Calculated properties

Calculations on gaseous LuBr2⁺ (singlet, cation of: lutetium dibromide) with ωB97X-D3(BJ) yield a Hirshfeld atomic charge of Lu of 1.19 e and a Hirshfeld (stockholder) charge of each Br atom of -0.10 e.